Calculated properties

intermetallic Y3Pt12Ga [P4/mmm, #123], neutral Va(Pt) (site 5 of 5), 32-atom cell
functional: r²SCAN
average DOS within approximately ±0.4 eV of the Fermi level: 0.582 states/eV per atom

L12 TaCo3 [Pm-3m], Al substituting for Co, 1 in 24
functional: HSE12
average DOS within approximately ±0.4 eV of the Fermi level: 0.261 states/eV per atom

indium selenide In3Se4 [R-3m, #166], Sr(In) (3-fold site), 1 in 12
functional: TM
remark: doubtful
average DOS within approximately ±0.4 eV of the Fermi level: 0.186 states/eV per atom

yttrium nickel silicide YNi11Si [C2/m, #12], neutral Y(Ni) (next to 12 Ni, 1 Si and 1 Y), 26-atom cell
functional: r²SCAN
average DOS within approximately ±0.4 eV of the Fermi level: 0.941 states/eV per atom
spin polarisation in the vicinity of the Fermi level: -40.66 %
largest atomic spin magnetic moment: 0.489 μ_B

beta-MoGe2 [I4/mmm], Lu substituting for Mo, 1 in 9
functional: PBEsol
average DOS within approximately ±0.4 eV of the Fermi level: 0.303 states/eV per atom

intermetallic Pd4Au2Ag [P1, #1]
functional: PBEsol
average DOS within approximately ±0.4 eV of the Fermi level: 1.067 states/eV per atom

intermetallic Ru4BeSn7 [Cm, #8], middle pair
functional: HSE12s
average DOS within approximately ±0.4 eV of the Fermi level: 0.425 states/eV per atom

Zr3NbC2N2 [P-6m2, #187], neutral Va(Zr) (next to 3 C and 3 N), 32-atom cell
functional: r²SCAN-L
average DOS within approximately ±0.4 eV of the Fermi level: 0.304 states/eV per atom